DFT results

compound & symmetry & case & method & remark & overall reaction energy per removed atom [eV] \\
\hline
bulk ZrF4 & C2/c & etch reaction ZrF4(s) + NH3(g) → ZrF3(NH2)(g) + HF(g) & ωB97M-V//r²SCAN+rVV10 & only r2SCAN+rVV10 has a lab check's verdict & 3.84 \\
α-AlF3(01-12) at its fivefold site & - & reaction Al* + 3 F* + 2 CH4(g) → Al vacancy + AlF(CH3)2(g) + 2 HF(g) at a top Al atom (originally bonded to 5 F), 1.92 nm² cell & ωB97M-V//r²SCAN+rVV10 & r2SCAN+rVV10 missed its lab check on which materials etch & 9.13 \\
amorphous HfO$_{2}$ surface with an F coverage of 6.7 nm⁻² & - & reaction Hf* + 4 F* + 2 CH3OH(g) → Hf vacancy + HfF2(OCH3)2(g) + 2 HF(g) at a top Hf atom (originally bonded to 5 F and 1 O), 1.19 nm² cell & rev-vdW-DF2//r²SCAN+rVV10 & r2SCAN+rVV10 missed its lab check on which materials etch; one patch of a glass that a learned potential made; the surface is metastable, as it has a lower form & 4.16 \\
ZrF$_{4}$(100) in the β phase & - & reaction Zr* + 4 F* + 3 CH4(g) → Zr vacancy + ZrF(CH3)3(g) + 3 HF(g) at a top Zr atom (originally bonded to 6 F), 1.54 nm² cell & rev-vdW-DF2//r²SCAN+rVV10 & r2SCAN+rVV10 missed its lab check on which materials etch & 9.86 \\
crystalline Al$_{2}$O$_{3}$ & R-3c & etch reaction 1/2 Al2O3(s) + 3 HCOOH(g) → Al(HCOO)3(g) + 1.5 H2O(g) & r²SCAN+rVV10 & - & 0.70 \\
bulk LaF3 & P-3c1 & etch reaction LaF3(s) + CH4(g) → LaF2(CH3)(g) + HF(g) & HSE06-D3(BJ)//r²SCAN+rVV10 & only r2SCAN+rVV10 has a lab check's verdict & 7.15 \\
a-HfF$_{4}$ & - & reaction Hf* + 4 F* + SiH4(g) → Hf vacancy + HfHF3(g) + SiH3F(g) at a top Hf atom (originally bonded to 6 F), 1.39 nm² cell & ωB97M-V//r²SCAN+rVV10 & r2SCAN+rVV10 missed its lab check on which materials etch; one site of one small amorphous model & 3.95 \\
crystalline ScF$_{3}$ & Pm-3m & etch reaction ScF3(s) + 3 HI(g) → ScI3(g) + 3 HF(g) & HSE06-D3(BJ)//r²SCAN+rVV10 & only r2SCAN+rVV10 has a lab check's verdict & 4.05 \\